{"compound": "InGaP2", "space_group": "R3m", "system": "neutral P-on-In antisite (PIn) (site 1 of 4), 48-atom cell", "method": "HSE06 hybrid DFT", "remark": "doubtful", "theoretical largest spacing between adjacent energy levels near the Fermi level [eV]": 0.442, "experiment": "undoped Ga0.5In0.5P (alloy, F-43m): band gap 1.85 eV (direct)"}